First-principles data

* CsAgF₃ in I4/mcm, Ba substituting for Cs, 1 out of 6: BLYP (remark: doubtful: it includes the strain energy of another functional's geometry) energy of substitution -4.43 eV
* MoWFe₂Ga₄Ge₄ in I-42m: LDA net magnetic moment μ 0.35 Bohr magnetons per atom
* ZrWC in P3m1: PBEsol volume 14.1 Å^3/atom
* NiAs-type ZrTe, (11-20) facet, slab thickness = 7.5 Å: PBE average nearest-neighbour interatomic distance 2.827 Å, slab thickness between the outermost nuclei 6.184 Å, shortest interatomic contact 2.751 Å
* Sc3RuC4 in Immm, (100) surface, 6.6 Å film: LDA theoretical energy band gap 0.00 eV
* NaH₂AlCO₅ in Imma, P substituting for O (site 2 of 3), 1 out of 20: PBEsol cell length a 5.671 Å, b-axis lattice constant 6.911 Å, cell length c 10.28 Å, average distance from the dopant atom to the nearest neighboring atom 1.736 Å, per-atom volume change ΔV/V_0 3.627 %
* InP, (110) thin film, t ≈ 12 Å, outermost P atoms replaced with N: PBE electron affinity χ 4.49 eV
* Cu₂SO₄ in Fddd, neutral antisite S on the Cu sublattice, cell size N_atoms = 28: r2SCAN+D3(BJ) mean radial displacement of the defect's first coordination shell (positive outward) 0.158 Å, maximum change in position of a host atom 1.106 Å
* Cs₂PtC₂ in P-3m1, (11-20) facet, slab thickness = 11.5 Å: HSE06@PBE electron affinity χ 1.02 eV
* In₂NP in P3m1, (11-20) facet, slab thickness = 9.7 Å: WC electron affinity χ 4.72 eV
* tetragonal scheelite BiVO4 in I41/a, (001) surface, 11.6 Å film: BLYP (remark: doubtful: it includes the strain energy of another functional's geometry) surface energy 0.20 J m-2
* TaW6 in C2/m, (001) surface, 21.0 Å film: EAM (force field) surface energy 3.02 J m-2
* GaLuO₃ in Cm, neutral vacant Lu site (6-fold site), cell size N_atoms = 30: PBEsol theoretical largest energy gap near the Fermi level 2.365 eV, theoretical HOMO-LUMO gap 0.000 eV
* TiVO₄ in I-4m2, (100) facet, slab thickness = 3.8 Å: PBE mean density of states in a window of roughly ±0.2 eV centred on E_F 0.570 states/eV per atom, near-E_F spin polarization 78.08 %, maximum local spin moment 0.723 μB
* alpha-cristobalite GeO2 in P41212, (001) surface, 9.0 Å film: SevenNet-0 (machine-learned potential) surface energy 1.35 J m-2
* Mg₃ZnS₃Te in Amm2: LDA CBM effective mass 0.20 m0